With rVV10, we obtain for CdI2-type SiS2 (space group P-3m1) an arithmetic mean of the Voigt and Reuss shear moduli of 29.61 GPa, a Young's modulus E in the Hill approximation of 73.11 GPa, a second-order elastic constant C11 of 186.4 GPa, a second-order elastic constant C12 of 43.76 GPa, a second-order elastic constant C13 of 9.78 GPa and a second-order elastic constant C33 of 37.95 GPa. With HSE06, we obtain for InTi2S (space group R3m) a theoretical band gap Eg of 0.00 eV. Calculations on GaNi2Zr2Sb (space group I-42d) with MACE-MPA-0 (machine-learned potential) yield a K0 of 138 GPa. With r2SCAN, we obtain for the (001) facet of SnGe2 (space group Cmcm) (13.7-Å-thick slab passivated with hydrogen) a theoretical band gap Eg of 0.00 eV. Calculations on the (100) facet of NiCs2Po2 (space group Immm) (film thickness 7.9 Å) with HSE06 yield a CBM depth below vacuum of 1.85 eV. Calculations on Ag5Cu4 (space group P-3m1) with HSE06 (remark: doubtful: it includes the strain energy of another functional's geometry) yield a formation energy from the elements of 0.08 eV per atom. With PBEsol, we obtain for SrPt2CuSi2 (space group P-3m1) a K0 of 112 GPa. Calculations on Mn substituting for Ru in OsRuP4 (space group P2/m) (1 in 8) with r2SCAN+rVV10 yield a substitution energy of 0.94 eV. With MACE-MPA-0 (machine-learned potential), we obtain for AlMn4C2As (space group P-6m2) a second-order elastic constant C44 of 47.87 GPa, a Poisson's ratio (Hill) of 0.216, a longitudinal acoustic velocity (polycrystalline average) of 5.062 km/s, a vt (polycrystal) of 3.046 km/s and a θD from the mean sound velocity of 453.0 K. With r2SCAN+rVV10, we obtain for Ni on the Ta site (Ni_Ta) in D022 Al3Ta (substituted fraction x = 1/9) an electronic density of states near the Fermi level (within about 0.4 eV) of 0.197 states/eV per atom. With HSE06, we obtain for Li on the Ga site (Li_Ga) in rocksalt GaN (substituted fraction x = 1/27) (remark: doubtful: it includes the strain energy of another functional's geometry) a substitution energy of 2.08 eV. With r2SCAN+rVV10, we obtain for the (100) facet of NiPt2Fe (space group I-4m2) (film thickness 7.4 Å) an electronic density of states near the Fermi level (within about 0.2 eV) of 0.857 states/eV per atom, an electron spin polarization in an energy window around EF of -51.81 % and a maximum spin magnetic moment on a single atom of 3.457 μ_B. With r2SCAN, we obtain for Ni2Fe (space group I41/amd) a formation energy from the elements of -0.11 eV per atom. With HSE06, we obtain for an atomically thin sheet of CdClI a length of lattice vector a of 4.142 Å, a cell parameter along the b axis of 6.975 Å and a thickness excluding van der Waals radii of 3.572 Å. Calculations on the (010) facet of SnCoHf2 (space group P21/m) (film thickness 5.4 Å) with HSE06 yield a work function Φ of 4.10 eV. With PBEsol, we obtain for Fe6BSiGe (space group P-6) a crystal density of 7.702 g/cm³, a mean nearest-neighbor separation of 2.241 Å, a length of lattice vector a of 6.177 Å, a c-axis lattice parameter of 2.914 Å, an average distance between Ge and its 9 nearest neighbours of 2.443 Å and an average distance between Si and its 9 nearest neighbours of 2.378 Å.